{"formula": "In3Ga3AlAs7", "sg": "P1", "case": "neutral As-on-In antisite (site 2 of 3), 28-atom cell, from the pure elements", "xc": "r²SCAN+D4", "remark": "doubtful: it includes the strain energy of another functional's geometry", "E_f [eV]": 2.06}
{"formula": "CaYSe₂F", "sg": "#129", "case": "neutral F vacancy, 30 atoms per supercell, pure elements as reference", "xc": "r²SCAN+D3(BJ)-ATM", "E_f [eV]": 4.94}
{"formula": "In₄Se₃S", "case": "neutral Se vacancy (site 3 of 6) in a sheet, 32 atoms per supercell, pure elements as reference", "xc": "HSE06", "remark": "doubtful: it includes the strain energy of another functional's geometry", "E_f [eV]": 2.50}
{"formula": "LaNiSiN", "sg": "#129", "case": "neutral Ni vacancy, 32 atoms per supercell, pure elements as reference", "xc": "PBEsol", "E_f [eV]": 2.22}
{"formula": "MnB₂TiO₆", "sg": "#148", "case": "neutral antisite Ti on the Mn sublattice, 40 atoms per supercell, pure elements as reference", "xc": "r2SCAN", "remark": "doubtful: the run may have ended in a false, metastable or unconverged electronic or spin state", "E_f [eV]": -1.30}
{"formula": "CaLa₉Y₂", "sg": "#123", "case": "neutral antisite Ca on the La sublattice (site 1 of 4), 24 atoms per supercell, pure elements as reference", "xc": "HSE06", "remark": "doubtful: it includes the strain energy of another functional's geometry", "E_f [eV]": -0.02}
{"formula": "Ag₉Zn₂Ga", "sg": "#123", "case": "neutral Zn vacancy, 24 atoms per supercell, pure elements as reference", "xc": "r²SCAN+D4", "E_f [eV]": 0.74}
{"formula": "Sr₉In₃O₂", "sg": "#164", "case": "neutral antisite In on the Sr sublattice (12-fold site), 28 atoms per supercell, pure elements as reference", "xc": "HSE06", "remark": "doubtful: it includes the strain energy of another functional's geometry", "E_f [eV]": 0.82}
{"formula": "TaWS3Te", "sg": "P1", "case": "neutral W-on-Ta antisite (6-fold site), 24-atom cell, from the pure elements", "xc": "r²SCAN+rVV10", "E_f [eV]": 0.99}
{"formula": "Ca₂Pd₃AuSi₄", "sg": "#115", "case": "neutral Ca vacancy, 40 atoms per supercell, pure elements as reference", "xc": "SevenNet-l3i5 (machine-learned potential)", "E_f [eV]": 2.98}
{"formula": "TiV₂MoO₁₀", "sg": "#75", "case": "neutral Cu in an interstitial position, 28 atoms per supercell, pure elements as reference", "xc": "HSE06", "remark": "doubtful: it includes the strain energy of another functional's geometry", "E_f [eV]": 0.90}
{"formula": "Pt5S4Se5Te", "sg": "P3m1", "case": "neutral S-on-Se antisite (site 4 of 5), 45-atom cell, from the pure elements", "xc": "LDA", "remark": "doubtful: it includes the strain energy of another functional's geometry", "E_f [eV]": -0.31}
{"formula": "Sr₂PdNi₃Sn₄", "sg": "#115", "case": "neutral antisite Ni on the Sn sublattice (site 3 of 3), 30 atoms per supercell, pure elements as reference", "xc": "PBEsol", "E_f [eV]": 1.95}
{"formula": "RuSeTe", "sg": "#198", "case": "neutral antisite Se on the Ru sublattice, 24 atoms per supercell, pure elements as reference", "xc": "PBEsol", "E_f [eV]": 3.21}
{"formula": "Ni₅Si₃", "sg": "#193", "case": "neutral Si vacancy, 32-atom simulation cell, Ni-rich chemical potentials", "xc": "r²SCAN+rVV10", "E_f [eV]": 0.57}
{"formula": "Sn3As2Se6", "sg": "P-3", "case": "neutral As-on-Sn antisite (8-fold site), 33-atom cell, from the pure elements", "xc": "PET-OMat-S (machine-learned potential)", "E_f [eV]": 1.46}